Computed values

We ran HSE06 hybrid DFT on a Cr_Sn center in rutile SnO2 (charge 0, spin 1, about D2h symmetry, nucleus: Cr with 6 O at 1.93 to 1.96 Å, part of the defect and with the most spin) and found that its net spin on the atom (in its Voronoi cell) is 2.049 electrons, its net s spin on the atom (in its PAW sphere) is 0.020 electrons, its net p spin on the atom (in its PAW sphere) is 0.023 electrons and its net d spin on the atom (in its PAW sphere) is 2.026 electrons.